SbAsI6 in R3 by GGA-PBEsol (remark: doubtful: it includes the strain energy of another functional's geometry) -> energy relative to the composition-weighted average of SbI3 and AsI3 in their R-3 forms 3.476 meV atom⁻¹